First-principles data

## low-density a-InGaZnO₄ model with ρ = 4.75 g·cm⁻³, Zn atom (bonded to 4 O at 1.87 to 2.18 Å), defect-free, quenched sample 2
r2SCAN with semicore states results
remark: such values missed their lab check; a learned potential made the glass
⁶⁷Zn quadrupolar coupling constant C_Q: 32.6 MHz

## In-Ga-Zn oxide (amorphous, 1:1:4 metal atomic ratio), Zn atom (bonded to 3 O and 1 H; to 4 O without the defect; 1.67 Å from the defect) at an O vacancy holding one H (charge -1; as H on metal; the missing O was bonded to 1 Ga and 2 Zn; nearest metals Zn at 1.6 Å, Zn at 1.7 Å, Zn at 2.1 Å, Zn at 2.2 Å and Zn at 3.3 Å)
LAK on r2SCAN geometries results
remark: such values missed their lab check; a learned potential made the glass; it may ionize in a larger cell; metals trap two of the electrons, and in HSE06 such forms are almost never as stable as charge +1; includes a lasting rearrangement of the glass
⁶⁷Zn quadrupolar coupling constant C_Q: 42.7 MHz